r2SCAN predicts that the (20-1) Nb1 Sb2 surface (C2/m) (Sb termination above Sb and Nb) has a surface energy σ of 0.79 J/m^2.
r2SCAN gives the (51-1) Ag1 Mg8 Zn2 surface (C2/m) (Zn termination above 2 Mg) a surface energy σ of 0.75 J/m^2.
r2SCAN gives the (001) surface of Ca2NiN2 (I4/mmm) (ending in Ca over N) a surface energy σ of 0.87 J/m^2.
r²SCAN+rVV10 gives the (110) C8H14N2O9Sr surface (C2/c) (half a layer of O termination above HN) a surface energy σ of 0.56 J/m^2.
r2SCAN predicts that the (10-11) surface of 2H-YCuO2 (P63/mmc) (ending in half a plane of Y over O) has a surface energy σ of 1.17 J/m^2.
r2SCAN gives the (112) D022-TiGa3 surface (TiGa3 termination above TiGa3) a surface energy σ of 1.34 J/m^2.
r2SCAN predicts that the (111) surface of RbY3F10 (Fm-3m) (ending in 3 F over 3 F and RbY3) has a surface energy σ of 0.42 J/m^2.
r2SCAN gives the (110) Ni4 Sn1 Zr1 surface (F-43m) (half a layer of Ni termination above ZrNi2Sn) a surface energy σ of 1.79 J/m^2.
r2SCAN gives the (101) As4 Cd2 Ge1 surface (Pnma) (2 Cd termination above As) a surface energy σ of 0.50 J/m^2.
r2SCAN gives the (110) LiCa2C3H surface (P4/mbm) (half a layer of Li2H2 termination above Ca) a surface energy σ of 1.23 J/m^2.
r²SCAN+rVV10 predicts that the (010) Bi1 La3 Se6 surface (Cmc21) (3 Se termination above Bi) has a surface energy σ of 0.64 J/m^2.
r²SCAN+rVV10 gives the (310) S2 Sb1 surface (C2/m) (S termination above Sb) a surface energy σ of 0.31 J/m^2.
r2SCAN predicts that the (100) 9M-BaIrO3 surface (Ba termination above O) has a surface energy σ of 0.78 J/m^2.
r2SCAN gives the (0001) rhombohedral AgBiSe2 surface (R-3m) (half a layer of Ag termination above Se) a surface energy σ of 0.39 J/m^2.
r2SCAN predicts that the (101) Ag1 Ca1 Mg1 surface (Pnma) (CaAg termination above Ca) has a surface energy σ of 0.70 J/m^2.
r2SCAN gives the (110) H2 V1 surface (I4/mmm) (half a layer of V termination above 2 H) a surface energy σ of 2.25 J/m^2.
r2SCAN predicts that the (100) Ir1 Si3 Tb1 surface (I4mm) (Ir1 Si3 Tb1 termination above Ir1 Si3 Tb1) has a surface energy σ of 1.33 J/m^2.
r2SCAN predicts that the (20-1) Ca2 Ni1 O6 Pt1 surface (C2/m) (half a layer of Ni termination above 2 O) has a surface energy σ of 1.44 J/m^2.
r2SCAN predicts that the (111) surface of L12 Cu3Au (Pm-3m) (ending in Cu3Au over Cu3Au) has a surface energy σ of 1.33 J/m^2.
r2SCAN predicts that the (114) Cu3 Si1 surface (I4/mmm) (Cu3 Si1 termination above Cu3 Si1) has a surface energy σ of 1.16 J/m^2.
r²SCAN+rVV10 gives the (001) surface of LaScC (Pmmn) (ending in La over C) a surface energy σ of 0.57 J/m^2.
r²SCAN+rVV10 gives the (010) La5 P4 Se1 surface (Immm) (La5 P4 Se1 termination above La5 P4 Se1) a surface energy σ of 0.80 J/m^2.
r2SCAN gives the (103) Ge1 Pt1 Sr2 surface (P21/m) (Ge1 Pt1 Sr2 termination above Ge1 Pt1 Sr2) a surface energy σ of 0.84 J/m^2.
r2SCAN predicts that the (100) Fe1 Ru2 Sn1 surface (Fm-3m) (half a layer of Ru termination above FeSn) has a surface energy σ of 2.51 J/m^2.
r2SCAN gives the (010) Mo1 O6 W1 surface (Amm2) (half a layer of O termination above WMoO2) a surface energy σ of 0.63 J/m^2.
r2SCAN predicts that the (113) Ce2 In8 Ir1 surface (P4/mmm) (2 In termination above CeIn) has a surface energy σ of 0.91 J/m^2.
r2SCAN predicts that the (110) surface of YbCu4Cd (F-43m) (ending in half a plane of Cu over YbCu2Cd) has a surface energy σ of 1.46 J/m^2.
r²SCAN+U predicts that the (110) F6 Li1 Mn1 V1 surface (P42nm) (F termination above 2 F) has a surface energy σ of 0.54 J/m^2.
r2SCAN gives the (010) Ge4 La3 Pd4 surface (Immm) (Ge4 La3 Pd4 termination above Ge4 La3 Pd4) a surface energy σ of 1.26 J/m^2.
r²SCAN+U predicts that the (110) surface of MgFeCrO4 (Imma) (ending in half a plane of Mg over 2 O) has a surface energy σ of 1.48 J/m^2.
r2SCAN predicts that the (11-20) F6 Rb1 Sb1 surface (R-3) (F termination above F and F) has a surface energy σ of 0.12 J/m^2.
r2SCAN predicts that the (102) surface of YScIr2 (P4/mmm) (ending in Ir over YSc) has a surface energy σ of 1.77 J/m^2.